Simulation summary

| formula | symmetry | method | result |
|---|---|---|---|
| Ag10P2S8I3Cl | Cm | PET-MAD-S 1.6 (machine-learned potential) | highest Γ-point phonon frequency of the simulation cell 498.4 1/cm; mixing enthalpy with respect to Amm2 Ag5PS4I2 and Amm2 Ag5PS4Cl2 -5.621 meV atom⁻¹ |
| ordered Mo0.5W0.5O3 | P4mm | PET-OMat-S (machine-learned potential) | highest Γ-point phonon frequency of the simulation cell 962.7 1/cm |